a Si dangling bond (backed by two Si and one O) near the interface of HfO2/nitrided SiO2 on Si(001), 0.4 Å into the Si from interface 4, the lower (001) face of Si against SiO2, total charge 0, reaction: Si• + H2 → Si-H + H by LC-ωPBE + transition-state theory with a kT/h prefactor (remark: one path at one site in one model; the released atom ends up bonded, not free; more than one step, with one saddle converged; the same calculation in HSE06 missed its lab check) → common logarithm of the forward rate coefficient in s⁻¹, with zero-point correction, at 125 °C 2.6, common logarithm of the forward rate coefficient in s⁻¹, with zero-point correction, at 400 °C 7.1
a regular Hf-O bond near the interface of monoclinic HfO2(001) on amorphous SiO2, 0.3 Å into the monoclinic HfO2 from interface 1, total charge 0, reaction: Hf-O + NH3 → Hf-NH2 + H-O by HISS + transition-state theory with a kT/h prefactor (remark: one path at one site in one model; not checked against measurements) → common logarithm of the forward rate coefficient in s⁻¹, with zero-point correction, at 125 °C -16.1, common logarithm of the forward rate coefficient in s⁻¹, with zero-point correction, at 400 °C -4.0, log10 k$_r$ (s⁻¹, ZPE-corrected, T = 125 °C) 2.3, log10 k$_r$ (s⁻¹, ZPE-corrected, T = 400 °C) 6.9
Si dangling bond back-bonded to two N and one O near the Si$_4$O$_5$N$_2$/Si(001) interface, 1.9 Å into the amorphous Si4O5N2 from interface 1, total charge 0, reaction: Si-H + HF → Si-F + H2 by HSE06 + transition-state theory with a kT/h prefactor (remark: one path at one site in one model; not checked against measurements) → common logarithm of the forward rate coefficient in s⁻¹, with zero-point correction, at 125 °C -7.7, common logarithm of the forward rate coefficient in s⁻¹, with zero-point correction, at 400 °C 0.9, log10 k$_r$ (s⁻¹, ZPE-corrected, T = 125 °C) -22.1, log10 k$_r$ (s⁻¹, ZPE-corrected, T = 400 °C) -7.6
a Ge dangling bond (backed by two Si and one Ge) near the interface of SiO2 on relaxed Si0.25Ge0.75(001), 0.9 Å into the Si0.25Ge0.75 from interface 1, total charge 0, reaction: Ge• + H2 → Ge-H + H by RPBE + transition-state theory with a kT/h prefactor (remark: one path at one site in one model; the released atom ends up bonded, not free; the same calculation in HSE06 missed its lab check) → common logarithm of the forward rate coefficient in s⁻¹, with zero-point correction, at 125 °C 5.7, common logarithm of the forward rate coefficient in s⁻¹, with zero-point correction, at 400 °C 8.9
a C dangling bond (backed by three Si) near the interface of SiO2 on the polar faces of 4H-SiC (model 3), 0.8 Å into the 4H-SiC from interface 2, the C face, (000-1), of 4H-SiC against SiO2, total charge 0, reaction: C• + H2 → C-H + H by r2SCAN+rVV10 + transition-state theory with a kT/h prefactor (remark: one path at one site in one model; the same calculation in HSE06 missed its lab check) → common logarithm of the forward rate coefficient in s⁻¹, with zero-point correction, at 125 °C 6.6, common logarithm of the forward rate coefficient in s⁻¹, with zero-point correction, at 400 °C 9.4, log10 k$_r$ (s⁻¹, ZPE-corrected, T = 125 °C) 7.6, log10 k$_r$ (s⁻¹, ZPE-corrected, T = 400 °C) 10.0
vacant O site near the boundary between non-crystalline Al$_2$O$_3$ and non-crystalline InGaZnO$_4$, 1.6 Å into the amorphous InGaZnO4 from interface 2, total charge 0, reaction: the O vacancy + H2 → 2 H on its cations by RPBE + transition-state theory with a kT/h prefactor (remark: one path at one site in one model; not checked against measurements) → common logarithm of the forward rate coefficient in s⁻¹, with zero-point correction, at 125 °C -1.4, common logarithm of the forward rate coefficient in s⁻¹, with zero-point correction, at 400 °C 4.7, log10 k$_r$ (s⁻¹, ZPE-corrected, T = 125 °C) 2.2, log10 k$_r$ (s⁻¹, ZPE-corrected, T = 400 °C) 6.8
unsaturated bond on a C atom bonded to three Si atoms, close to the interface of Al$_2$O$_3$ on 4H-SiC(0001), 1.0 Å into the 4H-SiC from interface 2, the C face, (000-1), of 4H-SiC against Al2O3, total charge +1, reaction: among the atoms of C-H + H on an anion, a step that breaks C-H, O-Al and O-H and forms C-H, O-H and Al-O by r2SCAN + transition-state theory with a kT/h prefactor (remark: one path at one site in one model; a more direct path may be much lower; not checked against measurements) → common logarithm of the forward rate coefficient in s⁻¹, with zero-point correction, at 125 °C -5.0, common logarithm of the forward rate coefficient in s⁻¹, with zero-point correction, at 400 °C 2.6, log10 k$_r$ (s⁻¹, ZPE-corrected, T = 125 °C) 1.2, log10 k$_r$ (s⁻¹, ZPE-corrected, T = 400 °C) 6.2
regular Si–O bond near the a-SiO$_2$/a-InGaZnO$_4$ interface (model 2), 2.1 Å into the amorphous SiO2 from interface 1, total charge 0, reaction: Si-O + HCl → Si-Cl + H-O by r2SCAN + transition-state theory with a kT/h prefactor (remark: one path at one site in one model; may include a change elsewhere in the stack; not checked against measurements) → common logarithm of the forward rate coefficient in s⁻¹, with zero-point correction, at 125 °C -7.2, common logarithm of the forward rate coefficient in s⁻¹, with zero-point correction, at 400 °C 1.3, log10 k$_r$ (s⁻¹, ZPE-corrected, T = 125 °C) 9.8, log10 k$_r$ (s⁻¹, ZPE-corrected, T = 400 °C) 11.3
unsaturated Ga bond with As_2O back-bonds near the interface of Al$_2$O$_3$ on cation-terminated In$_{0.5}$Ga$_{0.5}$As(001), 0.5 Å into the In0.5Ga0.5As from interface 2, the lower cation-terminated (001) face of In0.5Ga0.5As against Al2O3, total charge +1, reaction: Ga-H + H in a bond of the channel → bare Ga + H2 by r2SCAN + transition-state theory with a kT/h prefactor (remark: one path at one site in one model; the bonds that change differ from those named; not checked against measurements) → common logarithm of the forward rate coefficient in s⁻¹, with zero-point correction, at 125 °C 2.7, common logarithm of the forward rate coefficient in s⁻¹, with zero-point correction, at 400 °C 7.1, log10 k$_r$ (s⁻¹, ZPE-corrected, T = 125 °C) 0.3, log10 k$_r$ (s⁻¹, ZPE-corrected, T = 400 °C) 5.7
regular Si-O bond near the interface of nitrided SiO2 on Si(001), 0.9 Å into the amorphous SiO2 from interface 1, total charge 0, reaction: among the atoms of Si-O + H2, a step that breaks H-H and forms Si-H and O-H by HISS + transition-state theory with a kT/h prefactor (remark: one path at one site in one model; a more direct path may be much lower; not checked against measurements) → common logarithm of the forward rate coefficient in s⁻¹, with zero-point correction, at 125 °C -27.5, common logarithm of the forward rate coefficient in s⁻¹, with zero-point correction, at 400 °C -10.8, log10 k$_r$ (s⁻¹, ZPE-corrected, T = 125 °C) 5.6, log10 k$_r$ (s⁻¹, ZPE-corrected, T = 400 °C) 8.8
SiO$_2$ on Si$_{0.75}$Ge$_{0.25}$(001) with the in-plane lattice parameter of the Si$_{0.75}$Ge$_{0.25}$ fixed to that of Si, Si dangling bond (backed by two Si and one Ge, a centre of the Pb family) near the interface, 0.9 Å into the Si0.75Ge0.25 from interface 1, total charge 0, reaction: Si-H + H2O → Si-OH + H2 by HSE06 + transition-state theory with a kT/h prefactor (remark: one path at one site in one model; an end point may not be fully relaxed; the reactants have a lower arrangement; not checked against measurements) → common logarithm of the forward rate coefficient in s⁻¹, with zero-point correction, at 125 °C -3.0, common logarithm of the forward rate coefficient in s⁻¹, with zero-point correction, at 400 °C 3.7
vacant O site near the boundary between non-crystalline HfO$_2$ and non-crystalline In$_3$GaZn$_2$O$_8$, 2.8 Å into the amorphous In3GaZn2O8 from interface 2, total charge +1, reaction: H in the O vacancy → the vacancy + H on a nearby anion by HISS + transition-state theory with a kT/h prefactor (remark: one path at one site in one model; the reactants have a lower arrangement; not checked against measurements) → common logarithm of the forward rate coefficient in s⁻¹, with zero-point correction, at 125 °C -4.6, common logarithm of the forward rate coefficient in s⁻¹, with zero-point correction, at 400 °C 2.8
regular Al-O bond near the interface of Al2O3 on Ge(001), 0.9 Å into the amorphous Al2O3 from interface 1, the upper (001) face of Ge against Al2O3, total charge 0, reaction: Al-O + H2 → Al-H + H-O by r2SCAN+rVV10 + transition-state theory with a kT/h prefactor (remark: one path at one site in one model; not checked against measurements) → common logarithm of the forward rate coefficient in s⁻¹, with zero-point correction, at 125 °C -17.1, common logarithm of the forward rate coefficient in s⁻¹, with zero-point correction, at 400 °C -4.6
regular Si-O bond near the interface of HfO2/SiO2 on Si0.75Ge0.25(001) strained to Si, 0.5 Å into the amorphous SiO2 from interface 1, the upper (001) face of Si0.75Ge0.25 against SiO2, total charge 0, reaction: Si-O + H2O → Si-OH + H-O by HSE06 + transition-state theory with a kT/h prefactor (remark: one path at one site in one model; may include a change elsewhere in the stack; not checked against measurements) → common logarithm of the forward rate coefficient in s⁻¹, with zero-point correction, at 125 °C -19.7, common logarithm of the forward rate coefficient in s⁻¹, with zero-point correction, at 400 °C -6.1
a regular O atom near the interface of amorphous Al2O3 on amorphous InGaZn4O7, 0.4 Å into the amorphous Al2O3 from interface 2, total charge +1, reaction: O-H → H on another O, sought towards the channel's middle by HSE06 + transition-state theory with a kT/h prefactor (remark: one path at one site in one model; not checked against measurements) → common logarithm of the forward rate coefficient in s⁻¹, with zero-point correction, at 125 °C 10.5, common logarithm of the forward rate coefficient in s⁻¹, with zero-point correction, at 400 °C 11.7, log10 k$_r$ (s⁻¹, ZPE-corrected, T = 125 °C) 7.0, log10 k$_r$ (s⁻¹, ZPE-corrected, T = 400 °C) 9.7
threefold-coordinated N with a dangling bond (bonded to three Ga) near Si$_3$N$_4$/GaN interfaces on polar GaN faces, 1.0 Å into the GaN from interface 2, the N face, (000-1), of GaN against Si3N4, total charge 0, reaction: among the atoms of N• + H2, a step that breaks N-Si and forms N-H and Si-N by r2SCAN + transition-state theory with a kT/h prefactor (remark: one path at one site in one model; a more direct path may be much lower; not checked against measurements) → common logarithm of the forward rate coefficient in s⁻¹, with zero-point correction, at 125 °C -0.5, common logarithm of the forward rate coefficient in s⁻¹, with zero-point correction, at 400 °C 5.2